DFT results

compound & symmetry & functional & result \\
\hline
SbAs$_2$ & P$\bar{3}$m1 & r2SCAN & modulus of rigidity (G) 22.3 GPa; Young's modulus 54.9 GPa \\
AlHSe & Pnma & r²SCAN+rVV10 & average volume per atom 18.2 Å³ per atom \\